DFT results

HSE06 predicts that an O vacancy with added Cl near the interface of amorphous HfO2 on amorphous In2O3 (0.6 Å into the amorphous In2O3 from interface 1) (remark: one site in one model; a lower structure may be missing; not checked against measurements) has a binding energy (positive if bound) relative to a free Cl atom (Fermi level at the VBM of amorphous In2O3) of 0.41 eV, a binding energy (positive if bound) relative to a free Cl atom (Fermi level at mid-gap of amorphous In2O3) of 1.42 eV and a binding energy (positive if bound) relative to a free Cl atom (Fermi level at the CBM of amorphous In2O3) of 2.44 eV.
r2SCAN predicts that model 2 of the a-SiO2/a-InGaZnO4 interface with a nearby O vacancy and added Cl (within non-crystalline SiO2, 1.7 Å from interface no. 1) (remark: one site in one model; a nearby site is lower; a lower state of another sort isn't counted; includes a wider rearrangement of the stack; not checked against measurements) has a binding energy (positive if bound) relative to a free Cl atom (charge +1 before and after) of 4.77 eV.
HSE06 predicts that an As dangling bond (backed by one As, one Ga and one In) with added Cl near the interface of Al2O3 on As-terminated In0.5Ga0.5As(001) (interface 1 (Al2O3 on the upper As-terminated In0.5Ga0.5As(001) face), 0.9 Å into the In0.5Ga0.5As) (remark: one site in one model; the site was built around H, so may be tight; a lower structure may be missing; the passivant doesn't stay bonded at the defect; the defect moves or rebonds away from this site; not checked against measurements) has a binding energy (positive if bound) relative to a free Cl atom (charge -1 before and after) of 2.95 eV, a binding energy (positive if bound) relative to a free Cl atom (Fermi level at mid-gap of In0.5Ga0.5As) of 2.95 eV and a binding energy (positive if bound) relative to a free Cl atom (Fermi level at the CBM of In0.5Ga0.5As) of 3.13 eV.
HISS predicts that an O vacancy with added Cl near the interface of amorphous Al2O3 on amorphous InGaZnO4 (0.4 Å into the amorphous Al2O3 from interface 2) (remark: one site in one model; includes a wider rearrangement of the stack; an unsure charge correction; a lower structure may be missing; not checked against measurements) has a binding energy (positive if bound) relative to a free Cl atom (Fermi level at the VBM of amorphous InGaZnO4) of -1.58 eV, a binding energy (positive if bound) relative to a free Cl atom (Fermi level at mid-gap of amorphous InGaZnO4) of 0.20 eV and a binding energy (positive if bound) relative to a free Cl atom (Fermi level at the CBM of amorphous InGaZnO4) of 1.98 eV.
HSE06 predicts that an O vacancy with added Cl near the interface of amorphous Al2O3 on bixbyite In2O3(001) (4.7 Å into the bixbyite In2O3 from interface 1) (remark: one site in one model; not checked against measurements) has a binding energy (positive if bound) relative to a free Cl atom (charge +1 before and after) of 2.63 eV, a binding energy (positive if bound) relative to a free Cl atom (Fermi level at the VBM of bixbyite In2O3) of 0.03 eV, a binding energy (positive if bound) relative to a free Cl atom (Fermi level at mid-gap of bixbyite In2O3) of 1.33 eV and a binding energy (positive if bound) relative to a free Cl atom (Fermi level at the CBM of bixbyite In2O3) of 2.63 eV.
HSE06 gives a Si dangling bond (backed by three N) with added Cl near the interface of SiO2 on Si3N4 (within non-crystalline Si3N4, 2.0 Å from interface no. 1) (remark: one site in one model; the site was built around H, so may be tight; a lower structure may be missing; not checked against measurements) a binding energy (positive if bound) relative to a free Cl atom (charge 0 before and after) of 4.48 eV, a binding energy (positive if bound) relative to a free Cl atom (Fermi level at the VBM of amorphous Si3N4) of 3.37 eV, a binding energy (positive if bound) relative to a free Cl atom (Fermi level at mid-gap of amorphous Si3N4) of 4.48 eV and a binding energy (positive if bound) relative to a free Cl atom (Fermi level at the CBM of amorphous Si3N4) of 2.81 eV.
HSE06 predicts that oxygen-vacancy–chlorine complex near the interface of an amorphous Al2O3 film on amorphous In3GaZn2O8 (within non-crystalline In3GaZn2O8, 0.4 Å from interface no. 1) (remark: one site in one model; not checked against measurements) has a binding energy (positive if bound) relative to a free Cl atom (charge +1 before and after) of 4.34 eV.